First-principles data

PBEsol run on wurtzite aluminium phosphide in #186, uniaxially strained by +3% along [11-20] finished: mean transverse strain = -0.815 %
PBE run on Mn3Ir in #194, uniaxially strained by +3% along [1-100] finished: mean transverse strain = -0.783 %